[DD-PBE0 on HSE06 geometries] m-ZrO2, pair made of N at the O position and F at an interstitial site, charge -1, spin 1/2, on the O site with 3 Zr at a mean 2.09 Å, about C1 symmetry, nucleus: Zr with 6 O at 2.08 to 2.32 Å, 1 N at 2.12 Å and 1 F at 2.28 Å, 2.12 Å from the atom with the most spin (remark: this charge is never the stable one; the isotropic part is numerically unsure by about 3 MHz; the isotropic part lacks core polarization): ⁹¹Zr Fermi contact term A_iso = -6.36 MHz